Q: What does r²SCAN give for CsCl-type ruthenium monosilicide (-3.6% uniaxial deformation along [111], cell otherwise fixed)?
A: The lowest optical phonon at the zone centre (negative if imaginary) is 238.5 cm⁻¹.

Q: What does r²SCAN give for MnPt8 [#139] (shear strain of +4.5% between the [100] and [001] directions) (remark: without LO-TO splitting)?
A: The top optical phonon is 225 cm-1.

Task: estimate the PET-OMat-S (machine-learned potential) result for HfTiSi [P-62m] (remark: without LO-TO splitting).
Answer: top optical phonon 433 cm-1

Task: estimate the r²SCAN result for NaAgO2 [C2/c] (remark: doubtful).
Answer: mean electron mass 1.40 m_e